Crystal & Symmetry & System & Theory & Remark & Result \\
\hline
orthorhombic AsBrCaTi & Pmm2 & at the lattice parameters of CaTiAsI & DFT (PBEsol) & doubtful & mean density of states in a window of roughly ±0.2 eV centred on EF 0.378 states/eV per atom; spin polarization around the Fermi energy 96.50 % \\
hexagonal C₄Mo₃W & P6₃/mmc & biaxially strained by +1.2% in the (0001) plane & DFT-LDA & - & calculated Eg 0.00 eV \\